Compound & Space group & System & Functional & Remark & Surface energy γ [J m⁻²] \\
\hline
(110) LaNi$_3$Zn$_2$ surface & Cmcm & 12.2 Å slab & vdW-DF3-opt2 & doubtful: it includes the strain energy of another functional's geometry & 1.5 \\
(101) Co$_2$CuPt$_3$ surface & P4/mmm & 5.2 Å slab & r2SCAN & - & 2.0 \\
(0001) Pt$_3$RhSb$_8$ surface & R$\bar{3}$ & 11.1 Å slab & PBEsol & - & 1.1 \\
(001) Al$_2$BaPt surface & Cmcm & 3.7 Å slab & rev-vdW-DF2 & doubtful: it includes the strain energy of another functional's geometry & 1.1 \\
(010) Ba$_2$O$_6$SrW surface & C2/m & 6.0 Å slab & r2SCAN & - & 0.9 \\
(11$\bar{2}$0) Cd$_4$HgSTe$_4$ surface & R3m & 4.5 Å slab & HSE06 & - & 0.2 \\
(101) Ga$_4$HfV$_2$ surface & I4/mmm & 8.0 Å slab & PET-OMAD-S (machine-learned potential) & - & 1.5 \\
(110) Au$_4$Ca$_5$Ge surface & P4/mmm & 10.0 Å slab & PBEsol & - & 0.7 \\
(001) Se$_3$Y$_2$ surface & Fddd & 6.0 Å slab & SG4 & doubtful: it includes the strain energy of another functional's geometry & 0.5 \\
(10$\bar{1}$1) Bi$_2$CaZn$_2$ surface & P$\bar{3}$m1 & 7.0 Å slab & SevenNet-l3i5 (machine-learned potential) & - & 0.1 \\
La2Cr2CSi2 & I4/mmm & (100) surface, 7.9 Å film & r2SCAN & - & 1.1 \\
BaAg2HfSe4 & I222 & (001) surface, 8.5 Å film & PET-OMat-S (machine-learned potential) & - & 0.1 \\
RbWCl6 & R-3m & (11-20) surface, 9.5 Å film & HSE06 & doubtful: it includes the strain energy of another functional's geometry & 0.0 \\
(010) Ag$_3$F$_2$S surface & Immm & 9.8 Å slab & PET-MAD-S 1.6 (machine-learned potential) & - & 0.4 \\
(110) AcClS surface & F$\bar{4}$3m & 22.1 Å slab & PBEsol & - & 0.5 \\
(100) S$_2$SiTe$_3$Y$_6$ surface & C2/m & 10.0 Å slab & r2SCAN+SOC & doubtful: it includes the strain energy of another functional's geometry & 1.2 \\
(100) CoNi$_2$W surface & I4/mmm & 5.2 Å slab & PET-OMat-S (machine-learned potential) & - & 3.0 \\
GaAl2As3 & Pmn21 & (100) surface, 8.0 Å film & PET-OMAD-S (machine-learned potential) & - & 0.7 \\
(11$\bar{2}$0) CCrGaNb surface & P6$_3$mc & 4.5 Å slab & HSE06 & doubtful: it includes the strain energy of another functional's geometry & 2.5 \\
(010) Rh$_3$Ta$_2$ surface & Fdd2 & 13.1 Å slab & r2SCAN & - & 2.9 \\
(10$\bar{1}$0) Co$_3$GaTi$_2$ surface & P$\bar{3}$m1 & 3.5 Å slab & PBEsol & - & 2.5 \\
VMo4 & C2/m & (100) surface, 18.9 Å film & r2SCAN & - & 3.1 \\
(0001) As$_2$In$_2$Mg surface & P6$_3$/mmc & 8.6 Å slab & LDA & doubtful: it includes the strain energy of another functional's geometry & 0.9 \\
(010) InPt$_2$Sr$_2$ surface & C2/c & 8.9 Å slab & r2SCAN+SOC & doubtful: it includes the strain energy of another functional's geometry & 1.0 \\